First-principles data

hexagonal Ca6NiAs2 [P-62m, #189], (10-10) slab, 20.4 Å film by r²SCAN => electron work function 2.45 eV
CaNi2Ga [P63/mmc], (10-10) surface, 10.6 Å film by LDA => electron work function 3.16 eV
orthorhombic Nb3Ru [Immm, #71], (010) slab, 9.0 Å film by HSE => electron work function 4.43 eV
hexagonal CaZnSn [P63mc, #186], (10-10) slab, 8.0 Å film by HSE => electron work function 4.03 eV
tetragonal IrCo2Al [P4/mmm, #123], (110) slab, 7.4 Å film by r²SCAN => electron work function 4.63 eV
TiV2 [P63/mmc], (10-10) surface, 13.0 Å film by LDA => electron work function 4.19 eV
orthorhombic MnNi5 [Cmmm, #65], (100) slab, 3.5 Å film by vdW-DF-cx => electron work function 4.47 eV
tetragonal YZr4Ru5 [P4/mmm, #123], (110) slab, 9.2 Å film by r2SCAN+SOC => electron work function 4.10 eV
orthorhombic HfPtPd2 [Cmcm, #63], (001) slab, 4.6 Å film by GGA-PBEsol => electron work function 4.97 eV
Sb2STe2, arsenic substituting for tellurium (As_Te) (site 1 of 4) in a sheet, 1 in 8 by r²SCAN (remark: doubtful) => electron work function 5.62 eV
tetragonal RhPd5 [P4/mmm, #123], (101) slab, 10.6 Å film by OFR2 => electron work function 4.79 eV
tetragonal NdTiGe [P4/nmm, #129], (001) slab, 7.8 Å film by r²SCAN => electron work function 2.31 eV
rhombohedral Ru5Ni [R32, #155], (10-10) slab, 5.3 Å film by GGA-PBEsol => electron work function 4.64 eV
trigonal NaLiCuF6 [P312, #149], (11-20) slab, 10.1 Å film by GGA-PBEsol (remark: doubtful: this method may have relaxed the cell to another structure than the given one) => electron work function 8.45 eV
tetragonal Ba3Ni2O6 [I4/mmm, #139], (101) slab, 7.6 Å film by GGA-PBEsol (remark: doubtful) => electron work function 4.00 eV
Hf6Sn2Ge, (10-10)-cut slab, about 13 Å thick (on the ordered crystal's own axes), with In for the outermost Sn by HSE => electron work function 4.01 eV